Calculated properties

La3Ir2PtSn3 [P31m], Ga substituting for Sn, 1 in 9 by PET-MAD-S 1.6 (machine-learned potential) -> substitutional energy 0.21 eV
VNbTa2O10 [Pm, #6] by DFT (PBEsol) -> V/N 16.7 Å^3/atom
HfZrAg [I4mm], (110) surface, 4.5 Å film by r2SCAN meta-GGA -> electron work function 3.85 eV
Ni4Co7Ru [P3m1, #156] by DFT (PBEsol) (remark: doubtful) -> formation enthalpy 0.05 eV per atom
YLaSeS [R3m, #160], (11-20) slab, 12.1 Å film by DFT (PBEsol) -> density of electronic states g(E) within roughly 0.2 eV on either side of the Fermi level 0.485 states/eV per atom
In4SbTe3 [I4/mmm, #139] by HSE06 hybrid DFT (remark: doubtful: it includes the strain energy of another functional's geometry) -> formation enthalpy -0.29 eV per atom
NiTiHf2 [P4/mmm, #123], (110) slab, 4.4 Å film by r²SCAN+rVV10 -> density of electronic states g(E) within roughly 0.2 eV on either side of the Fermi level 0.940 states/eV per atom
Zn4CdSeTe4 [R3m, #160] by DFT (PBEsol) -> V/N 27.9 Å^3/atom
Hf2ScCaN4 [Imma, #74], neutral N vacancy defect (next to 2 Ca, 3 Hf and 1 Sc), 32-atom cell, from the pure elements by HSE06 hybrid DFT (remark: doubtful: it includes the strain energy of another functional's geometry) -> defect formation energy 4.15 eV
Al3GaPd4 [R3, #146], neutral antisite Al on the Ga sublattice, 32-atom cell, from the pure elements by DFT (PBEsol) -> defect formation energy -0.48 eV
NiScMg [Cmcm, #63], (001) slab, 7.5 Å film by mBEEF (remark: doubtful: it includes the strain energy of another functional's geometry) -> γ_surf 1.33 J/m²
Ga3In2AsSb4 [R3m, #160] by DFT (PBEsol) -> V/N 29.7 Å^3/atom
TaW3S4Se4 [Pmm2], Cl substituting for Se (next to 3 W), 1 in 8 by MS1 (remark: doubtful: it includes the strain energy of another functional's geometry) -> substitutional energy 0.92 eV
Mo3NbTi2 [C2, #5], Cr incorporated on the Mo sublattice (next to 6 Mo, 4 Nb and 4 Ti), 1 in 12 by HSE06 hybrid DFT -> density of electronic states g(E) within roughly 0.4 eV on either side of the Fermi level 0.653 states/eV per atom
YMg4Ca5 [P4/mmm, #123], (101) slab, 3.8 Å film by HSE06 hybrid DFT (remark: doubtful: it includes the strain energy of another functional's geometry) -> γ_surf 0.66 J/m²
InSb-IV [Cmcm], Si substituting for In (site 1 of 2), 1 in 12 by HSE06 hybrid DFT (remark: doubtful) -> substitutional energy 1.24 eV
CuPd9Zr2 [P4/mmm, #123], Hf incorporated on the Zr sublattice, 1 in 4 by HSE06 hybrid DFT -> substitutional energy -0.12 eV
InAuMg [F-43m, #216], (110) slab, 9.1 Å film by HSE06 hybrid DFT (remark: doubtful: it includes the strain energy of another functional's geometry) -> γ_surf 0.80 J/m²
AlPt2Co [I4/mmm, #139] by PBEsol+DMFT -> largest local d moment surviving at long times in the paramagnet 1.514 μB, instantaneous d-shell moment (maximum over sites) 1.821 μB
Cr4W [I4/m, #87], neutral O interstitial, 25-atom cell, W-rich by r2SCAN meta-GGA -> defect formation energy -0.80 eV
RbK5As2 [P3m1], (11-20) surface, 14.4 Å film by HSE06 hybrid DFT (remark: doubtful: it includes the strain energy of another functional's geometry) -> γ_surf 0.24 J/m²
W3Nb [Immm, #71] by r2SCAN meta-GGA -> density of electronic states g(E) within roughly 0.4 eV on either side of the Fermi level 0.389 states/eV per atom
Ni7GeSb2P2 [I4/mmm, #139] by rev-vdW-DF2 -> density of electronic states g(E) within roughly 0.4 eV on either side of the Fermi level 0.443 states/eV per atom
Sr2CN2F2 [P-3m1, #164], (11-20) slab, 6.0 Å film by DFT (PBEsol) -> valence band maximum below the vacuum level 3.87 eV